Computed values

LiCmCl4 [I41/a] by r2SCAN shifted to the HSE06 gap → RI at 589 nm (polarization ⊥ c) 1.81, refractive index for 589 nm light polarised parallel to the c-axis 1.83
Cl6 Cs2 K1 Sm1 [Fm-3m] by r2SCAN+rVV10 → splitting of the top two valence bands 0.00 eV
PtC8H12S4 [P-1] by r2SCAN+rVV10 → hole mass m_h at 8 degrees from [1−1−1] 0.47 mₑ, hole mass m_h at 12 degrees from [11−1] 1.2 mₑ, effective mass of holes at 18° to the a-axis 2.8 mₑ
Sc6Ge2AsTe3 [C2/m] by DFT (r2SCAN) → density of states at the Fermi level 0.24 per eV per atom
Al9 Nb3 Ti4 [P4/mmm] by DFT (r2SCAN) → bare Drude plasma energy 3.16 eV, minimum unscreened plasma energy over polarizations 3.07 eV, lowest-energy plasmon 17.11 eV, plasmonic figure of merit −ε′/ε″ at 633 nm 0.10, solar absorptance of an opaque sample 39 %, visible light transmittance of a 10 nm film 23 %
B2 Mg3 Rh4 [P2/m] by DFT (r2SCAN) → stiffness matrix element C46 0.5 GPa
Ag2 As1 In1 Se4 [P1] by r2SCAN+rVV10 → m_e* at 9° from c 0.33 mₑ, m_e* at 12° from the (100) plane normal 0.39 mₑ, m_e* at 18° from the (010) plane normal 0.46 mₑ
C6H16B10 [P-1] by r2SCAN+SOC → VB spin splitting 0.00 meV, valence-band linear Rashba/Dresselhaus spin-splitting coefficient 0.00 eV Å, conduction-electron spin splitting 0.00 meV, k-linear conduction-band spin-splitting coefficient 0.00 eV Å